ZrMnGe (space group Pnma), (010) surface, 5.6 Å film | vdW-DF-C09 | computed band-gap energy 0.00 eV
intermetallic Nb2RuCo3(10-10) slab (space group No. 194), film thickness 8.2 Å | HSE06 | computed band-gap energy 0.00 eV
Tl3SbAs2Te6 (space group No. 12) | GGA-PBEsol (remark: doubtful: it relaxed to a cell whose proportions differ from the given one's by over 8%) | computed band-gap energy 0.10 eV
intermetallic AgCu7 (space group No. 139) | LDA | computed band-gap energy 0.00 eV
intermetallic Sc2Zn(1 0 0) slab (space group No. 139), film thickness 6.5 Å | GGA-PBEsol | computed band-gap energy 0.00 eV
Y5Sc4In4 (space group I4/m), (101) surface, 8.8 Å film | HSE06 | computed band-gap energy 0.00 eV
intermetallic Ti3Fe (space group No. 223) | HSE06 | computed band-gap energy 0.00 eV
intermetallic ZrCuSn(11-20) slab (space group No. 187), film thickness 8.8 Å | HSE06 | computed band-gap energy 0.00 eV
ScNiC2 (scandium nickel carbide), thin (100)-oriented layer, t ≈ 8 Å, outermost Ni atoms replaced with Fe | HISS | computed band-gap energy 0.00 eV
Ti4CrN5 (space group I4/mmm), (001) surface, 10.4 Å film | HSE06 (remark: not the ground state) | computed band-gap energy 0.00 eV
TiNbMnRu (space group P4mm), (110) surface, 10.7 Å film | HSE06 | computed band-gap energy 0.00 eV
GaAlNAs(1 1 0) slab (space group No. 17), film thickness 3.6 Å | LDA | computed band-gap energy 2.19 eV